DFT results

r2SCAN meta-GGA run on As dangling bond (backed by two Ga and one As) with added F near the interface of Al2O3 on As-terminated GaAs(001), interface 2: GaAs(001)/Al2O3, lower GaAs face, As termination, 1.2 Å into GaAs (remark: one site in one model; a metastable level in HSE06; a lower structure may be missing; the passivant doesn't stay bonded at the defect; the defect moves or rebonds away from this site; the same calculation in HSE06 missed its lab check) finished: transition level above valence band of GaAs (0/-1) = 0.38 eV
r2SCAN meta-GGA run on an As vacancy near the interface of HfO2 on GaAs(110), 3.1 Å into the GaAs from interface 1, the upper (110) face of GaAs against HfO2, at a site bonded to 4 Ga (remark: one site in one model; the defect moves or rebonds away from this site; not converged with the cell's size; the same calculation in HSE06 missed its lab check) finished: transition level above valence band of GaAs (-1/-3) = 0.83 eV